Calculated properties

[HSEsol] ZrTi2S6 [P-3m1, trigonal]: computed widest gap near the Fermi level = 0.831 eV, computed gap between filled and empty levels = 0.831 eV